DFT results

With PBE0, we obtain for rhombohedral AlSiS in R-3m (under 2 GPa) a calculated bandgap energy of 2.06 eV. With DFT-PBEsol, we obtain for rhombohedral Ba2AuP in R3m a calculated bandgap energy of 0.74 eV. With r²SCAN+D3(BJ), we obtain for orthorhombic NbVO5 in Pmn21 a calculated bandgap energy of 2.11 eV. Calculations on tetragonal HfRuNiSi2 in I-4m2 with r²SCAN+rVV10 yield a calculated bandgap energy of 0.00 eV.